Density: theory against experiment

wurtzite AlN (P63mc): expt.: 3.3 g/cm³ (wurtzite, 298 K); 3.27 g/cm³ (wurtzite, ceramic); 3.26 g/cm³ (wurtzite, 300 K); 3.255 g/cm³ (ceramic, 98-99.8% purity) | calculated: DFT-HSE06 3.28 g/cm³; DFT-PBEsol 3.253 g/cm³; DFT-PBE 3.197 g/cm³; DFT-r2SCAN 3.271 g/cm³; DFT (LDA) 3.314 g/cm³
X2-Y2SiO5 (C2/c): expt.: 4.44 g/cm³ (single crystal, X-ray density, X-ray diffraction); 4490 kg/m³, or 4.49 g/cm³ (I2/a setting); 4.54 g/cm³ | calculated: DFT-r2SCAN 4.43 g/cm³; PBE0 4.42 g/cm³; r2SCAN+rVV10 4.49 g/cm³; DFT-HSE06 4.41 g/cm³
rock-salt PbTe: expt.: 8.15 g/cm³ (altaite, 298 K); 8.2459 g/cm³ (cubic); 8.164 g/cm³ (cubic, 298 K); 8.16 g/cm³ (given as specific gravity) | calculated: DFT (LDA) 8.524 g/cm³; DFT-r2SCAN 7.965 g/cm³; rVV10 7.746 g/cm³; DFT-HSE06 8.032 g/cm³; DFT-PBE 7.851 g/cm³
beta-B2O3: expt.: 3.11 g/cm³ (B2O3-II) | calculated: DFT-r2SCAN 3.1 g/cm³; PBE0 3.11 g/cm³; DFT-HSE06 3.11 g/cm³; DFT-PBEsol 3.09 g/cm³; r2SCAN+U 3.1 g/cm³
rock-salt ZnO (Fm-3m): expt.: 6.91 g/cm³ (rock salt) | calculated: DFT-PBE 6.62 g/cm³; DFT (LDA) 7.165 g/cm³; DFT-HSE06 6.92 g/cm³; PBE0 6.93 g/cm³; DFT-r2SCAN 6.955 g/cm³
CoBe (Pm-3m): expt.: 6.307 g/cm³ (X-ray density) | calculated: DFT-PBEsol 6.682 g/cm³; DFT-PBE 6.47 g/cm³; DFT-r2SCAN 6.62 g/cm³; revTPSS 6.68 g/cm³
Ca2(AsO4)Cl (Pbcm): expt.: 3.41 g/cm³ (spodiosite type, orthorhombic, X-ray) | calculated: DFT-r2SCAN 3.42 g/cm³
KVO3 (Pbcm): expt.: 2.9 g/cm³ (orthorhombic, directly measured) | calculated: DFT-r2SCAN 2.93 g/cm³; DFT-PBE 2.73 g/cm³; r2SCAN+rVV10 3.02 g/cm³; DFT-HSE06 2.81 g/cm³; r2SCAN+U 2.93 g/cm³
ScRhSi2 (Pnma): expt.: 5.62 g/cm³ (ordered YZn3 type, from lattice constants, X-ray diffraction) | calculated: DFT-r2SCAN 5.61 g/cm³; r2SCAN+rVV10 5.64 g/cm³; DFT-PBE 5.53 g/cm³
ThGe (Fm-3m): expt.: 9.15 g/cm³ (NaCl type, pycnometry); 9.17 g/cm³ (theoretical) | calculated: DFT-PBE 8.99 g/cm³; DFT-PBEsol 9.31 g/cm³; DFT-r2SCAN 8.95 g/cm³; r2SCAN+rVV10 9.04 g/cm³; r2SCANh 8.97 g/cm³
Hg3O2Cl2 (P21/c): expt.: 8.53 g/cm³ (black monoclinic) | calculated: DFT-PBE 7.976 g/cm³; DFT-r2SCAN 8.43 g/cm³; r2SCAN+D4 8.53 g/cm³; r2SCAN+rVV10 8.61 g/cm³
VP2 (C2/m): expt.: 4.557 g/cm³ (X-ray) | calculated: r2SCAN+rVV10 4.62 g/cm³; DFT-r2SCAN 4.59 g/cm³; DFT-PBEsol 4.679 g/cm³
1T-VCl2: expt.: 3.09 g/cm³ (hexagonal) | calculated: DFT-r2SCAN 3 g/cm³; r2SCAN+U+rVV10 3.13 g/cm³; DFT-PBE 2.72 g/cm³; DFT-HSE06 2.68 g/cm³; r2SCAN+U 2.95 g/cm³
ZnWO4 (P2/c): expt.: 7.872 g/cm³ (sanmartinite (wolframite type), 298 K, X-ray density, X-ray diffraction); 7.87 g/cm³; 7.8 g/cm³ (experimental density) | calculated: rVV10 7.603 g/cm³; DFT-PBE 7.579 g/cm³; DFT-PBEsol 7.905 g/cm³; DFT-r2SCAN 7.91 g/cm³; DFT-HSE06 7.812 g/cm³
1T-NiTe2: expt.: 7.65 g/cm³ (CdI2 type, powder, pycnometric density, pycnometry) | calculated: r2SCAN+rVV10 7.68 g/cm³; optB86b-vdW 7.68 g/cm³; vdW-DF-cx 7.87 g/cm³; r2SCAN+D4 7.67 g/cm³; DFT-r2SCAN 7.43 g/cm³
ZrSiS (P4/nmm): expt.: 4.91 g/cm³ (tetragonal, directly measured density); 4.96 g/cm³ (tetragonal, calculated from X-ray cell) | calculated: DFT-PBEsol 5.058 g/cm³; DFT-PBE 4.89 g/cm³; r2SCAN+rVV10 4.94 g/cm³; DFT-r2SCAN 4.9 g/cm³; DFT (LDA) 5.167 g/cm³